third transition state in the aqueous cleavage of the Si-N bond of Si(NH2)3-NH2 (a cluster model of silicon nitride) by F⁻, 4 further explicit waters, etchant at 1 mol/L, associative path; at this point: Si-N breaks / B3LYP-D4/C-PCM / r(Si–N_leaving): 2.695 angstrom / absolute value of the imaginary frequency: 64 1/cm
aqueous-phase HCl attack cleaving the Ge–N linkage of the GeF3-NHGe(OH)3 cluster representing an oxidized germanium nitride surface, reactants plus 3 explicit H2O, preformed etchant complex conc. 1 M, associative mechanism / B3LYP-D4/C-PCM (remark: this method missed its lab check; rough, as its top isn't a saddle) / increase in Gibbs energy at 25 °C across the pair of points setting the barrier in ωB97M-V: 45.8 kJ/mol
gaseous NiO(OH), name: hydroxooxonickel / G0W0@ωB97X-D3(BJ)//ωB97X-D3(BJ) (remark: not checked against measurements) / negative of the energy of occupied level 7 relative to vacuum, counted from the highest, degenerate levels grouped: 12.2 eV / negative of the energy of occupied level 8 relative to vacuum, counted from the highest, degenerate levels grouped: 12.3 eV / negative of the energy of occupied level 9 relative to vacuum, counted from the highest, degenerate levels grouped: 12.3 eV / negative of the energy of occupied level 10 relative to vacuum, counted from the highest, degenerate levels grouped: 12.6 eV / negative of the energy of occupied level 11 relative to vacuum, counted from the highest, degenerate levels grouped: 12.8 eV / negative of the energy of occupied level 12 relative to vacuum, counted from the highest, degenerate levels grouped: 13.1 eV
cubic trinickel aluminide (space group Pm-3m, #221), Cl hopping between interstitial positions, exposed to Cl2 at 1 bar, extrapolated from infinite dilution, ignoring compound formation / RPBE + harmonic transition-state theory on rescaled r2SCAN geometries and vibrations (remark: not checked against measurements; run without spin, though r2SCAN would give the crystal moments; the small cell strains the interstitial, raising its energy; the small cell strains the saddle, raising its energy) / base-10 logarithm of the permeability in atoms per meter per second at 100 °C: -51.6 / base-10 logarithm of the permeability in atoms per meter per second at 400 °C: -20.5 / base-10 logarithm of the permeability in atoms per meter per second at 800 °C: -6.1
Au (space group Fm-3m), free-standing 1.19 nm thick (111) film, 5 atomic layers, with 6.8 N atoms/nm² adsorbed in an ordered layer on the top face, 300 K, current along [1-21] / RPBE on rescaled r2SCAN geometries (remark: not checked against measurements) / conductance per unit width in the ballistic limit (Fermi energy shifted by -0.2 eV): 9.86 G₀/nm / conductance per unit width in the ballistic limit (Fermi energy shifted by -0.1 eV): 9.43 G₀/nm / conductance per unit width in the ballistic limit (Fermi energy shifted by +0.1 eV): 7.85 G₀/nm / conductance per unit width in the ballistic limit (Fermi energy shifted by +0.2 eV): 8.19 G₀/nm
amorphous SiO2 between TiN(001) electrodes with 1.7 more O per nm², O atom (bonded to 1 Si at 1.61 Å and 1 Ti at 1.89 Å with an angle of 116°; 4.2 Å from the defect's centre; 1.9 Å into the amorphous SiO2 from the electrode's outer plane) at La on Si's site (2.9 Å into the amorphous SiO2 from the electrode's outer plane) in a stack / r2SCAN ΔSCF (remark: atoms' shifts narrowly missed their lab check; one small model of the interface; atoms move off their sites; the oxide's binding energies are probably too high) / O 1s XPS peak position in binding energy (E_F = 0, calibrated to one measured peak): 530.15 eV
an O vacancy near the interface of nitrided SiO2 on Si(001), 1.1 Å into the amorphous SiO2 from interface 1, at a site bonded to 2 Si / r2SCAN (remark: one site in one model; shallow levels aren't counted) / charge state stable for all Fermi levels in the Si band gap: 0.00 e
Si–Si bond cleavage in the silicon cluster model Si(OH)3-Si(OH)3 by HF in water, 3 added explicit waters, c(etchant) = 1 mol/L, along the associative path / ωB97M-V/SMD//B3LYP-D4 (remark: this method missed its lab check) / activation free energy at 25 °C (largest rise from the reactants or any earlier minimum): 79.5 kJ/mol / log10 of the pseudo-first-order Eyring rate constant per bond in s⁻¹ at 25 °C and 1 mol/L etchant: -1.1 / log_10 of the second-order transition-state theory rate constant per bond in M⁻¹ s⁻¹ (25 °C, dilute limit): -1.1